DFT results

Within HISS, interstitial H near the interface of amorphous Al2O3 on β-Ga2O3(-201) (4.3 Å into the β-Ga2O3 from interface 1, bonded to 1 O at charge +1, bonded to 2 Ga at charge -1) (remark: one site in one model; shallow levels aren't counted) is found to have a stable charge with the Fermi level at the VBM of β-Ga2O3 of 1 e and a stable charge with the Fermi level at the CBM of β-Ga2O3 of -1 e.